DFT results

Within r2SCAN+rVV10, EuGe2P2 (space group R-3m, rhombohedral) (remark: doubtful: it includes the strain energy of another functional's geometry) is found to have a formation energy of -0.52 eV/atom. Within LAK, ordered Cu2ZnSi0.5Ge0.5S4 (space group Amm2, orthorhombic) (remark: doubtful: it includes the strain energy of another functional's geometry) is found to have a formation energy of -0.70 eV/atom.